According to HSE06-D3(BJ)//r2SCAN+rVV10, the reaction O-H* + MoO2Cl2 → O-MoO2Cl* + HCl at a full inhibitor layer of bis(dimethylamino)dimethylsilane (bound by SiMe2(NMe2)2 + H* → SiC4H12N* + C2H7N; 2.0 per nm²) on amorphous TiO2 surface bearing 4.1 OH groups per nm² (surface cell area 1.46 nm²) (remark: not checked against measurements; one patch of a glass that a learned potential made) has an apparent activation energy relative to the separated reactants of -0.05 eV, an activation barrier from the adsorbed state of 1.23 eV, a change in transition-state energy on inhibition, inhibited minus uninhibited, most favourable site on each surface of 1.02 eV, an energy of the adsorbed products relative to the separated reactants of -0.58 eV and a ΔE_rxn (separated reactants → separated products) of -0.25 eV.